Calculated properties

formula, space group, system, theory, remark, result, lab value
TiTaCo2Si2, Pmn21, -, PBEsol, -, average volume per atom 12.8 A^3/atom, -
W6C5, No. 12, -, PBEsol, -, formation energy from the elements 0.05 eV per atom, -
Pb3S2Se, I4/mmm, "As substituting for S, 1 in 10", PBEsol, -, substitution energy 1.66 eV, -
α-chromium(III) oxide, -, "Sn_Cr, 1 in every 16 substituted", PBEsol, -, substitution energy 3.18 eV, -
BaSrBi, No. 44, -, PET-MAD-S 1.6 (machine-learned potential), -, "Voigt–Reuss–Hill shear modulus 17.56 GPa; Hill-averaged Young's modulus 42.50 GPa; polycrystalline Poisson's ratio ν (Hill average) 0.210; speed of sound (longitudinal, polycrystalline) 2.892 km/s; S-wave velocity of the polycrystalline material 1.752 km/s; Debye temperature from elastic constants 165.9 K", -
W2CrReO12, No. 139, -, PBE, -, bulk elastic modulus 216 GPa, -
GaAlP2, No. 26, "(010) surface plane, 6.7 Å thin film", revPBE+D3(BJ), -, valence band maximum below the vacuum level 5.49 eV, -
LaYSb2, No. 166, "(11-20) surface plane, 4.5 Å thin film", PBE, -, surface energy per unit area 0.81 J/m², -
Mn2NiAg, No. 123, "(110) surface plane, 8.1 Å thin film", PBE, -, net magnetic moment μ 2.15 Bohr magnetons per atom, -
LiZn, No. 221, "(110) surface plane, 10.7 Å thin film", MS2, -, vacuum work function 3.60 eV, -
InCu3O2, No. 3, "(100) surface plane, 4.6 Å thin film", PBE, -, mean nearest-neighbour distance 1.922 Å; distance between the top and bottom atomic planes of the slab 3.022 Å; smallest interatomic separation 1.825 Å, -
Fe4Ni, No. 139, "(001) surface plane, 21.3 Å thin film", PBEsol, -, net magnetic moment μ 2.29 Bohr magnetons per atom, -
white tin (tin), -, "(110) surface plane, 8.4 Å thin film", PET-OMAD-S (machine-learned potential), -, surface energy per unit area 0.62 J/m², "Sn (I41/amd): mean surface energy = 0.673 J/m² (at melting point, in vacuum, zero creep)"
Ag3Sb, No. 59, -, PBEsol, -, density of states N(E) averaged over approximately EF ± 0.4 eV 0.241 states/eV per atom, -
In4SbAs3, P-43m, -, HSE06, doubtful: it includes the strain energy of another functional's geometry, alloy formation enthalpy from the F-43m parent compounds InSb and InAs 20.84 meV per atom, -
Ni2Al5, No. 166, "(11-20) surface plane, 7.1 Å thin film", PBE, -, surface energy per unit area 1.29 J/m², -
AuCd-type MoPt, -, "(001) surface plane, 9.8 Å thin film", LDA, -, density of states N(E) averaged over approximately EF ± 0.2 eV 0.872 states/eV per atom, -
Pt4SSe7, No. 6, "2D slab, 1-layer slab", PBEsol, doubtful, valence band maximum below the vacuum level 5.69 eV, -
InGaSc2Al2N6, Cm, -, LAK, doubtful: it includes the strain energy of another functional's geometry, formation energy from the elements -1.20 eV per atom, -
PdNiSi2, No. 31, "(010) surface plane, 5.4 Å thin film", PBEsol, -, mean nearest-neighbour distance 2.332 Å; distance between the top and bottom atomic planes of the slab 4.225 Å; smallest interatomic separation 2.266 Å, -
Zr2S3Te, P3m1, "Cl substituting for S (site 1 of 3), under +3% of biaxial strain in the (0001) plane (on the ordered crystal's own axes), 1 in 12", PBE+D3(BJ), "doubtful: the average over energy may be far from the value at the Fermi level itself, and can even change the other way", density of states N(E) averaged over approximately EF ± 0.4 eV 0.493 states/eV per atom, -
Hf2Sn2S3Se5, Pm, -, LDA, doubtful: it includes the strain energy of another functional's geometry, formation energy from the elements -0.86 eV per atom, -
H5As3O10, P-1, "neutral H vacancy (site 1 of 3), 36-atom cell, from the pure elements", MACE-MPA-0+D3(BJ) (machine-learned potential), -, defect formation energy 2.53 eV, -
HfMg, No. 187, "(11-20) surface plane, 6.1 Å thin film", PBE, -, mean nearest-neighbour distance 2.932 Å; distance between the top and bottom atomic planes of the slab 4.697 Å; smallest interatomic separation 2.834 Å, -
Ga2AlAs3, No. 44, "(100) surface plane, 10.2 Å thin film", vdW-DF-C09, doubtful: it includes the strain energy of another functional's geometry, surface energy per unit area 0.87 J/m², -
Nb2S5, C2, "(100) surface, 11.7 Å film", PBE, -, surface energy per unit area 0.13 J/m², -
zincblende aluminum phosphide, -, -, WC, -, bulk elastic modulus 84 GPa, bulk modulus = 95 GPa
Si2CGe, No. 156, "V_Si[0] (4-fold site), 36 atoms/cell", revTPSS, -, density of states N(E) averaged over approximately EF ± 0.4 eV 0.163 states/eV per atom, -
ScGaAl2N4, No. 6, "V_N[0] (next to 1 Al, 2 Ga and 1 Sc), vs. pure elements, 32 atoms/cell", r²SCAN+D3(BJ)-ATM, doubtful: it includes the strain energy of another functional's geometry, defect formation energy 3.85 eV, -
TaMnIrAl, No. 216, -, LDA, -, lowest zone-center optical phonon frequency (negative if imaginary) 172.5 cm^-1, -
hexagonal tungsten disilicide, No. 180, "(0001) surface plane, 11.0 Å thin film", r²SCAN, -, mean nearest-neighbour distance 2.495 Å; distance between the top and bottom atomic planes of the slab 8.939 Å; smallest interatomic separation 2.431 Å, -
ZrSnS4, P2/m, "sheet, 1 layer", r²SCAN, -, valence band maximum below the vacuum level 6.88 eV, -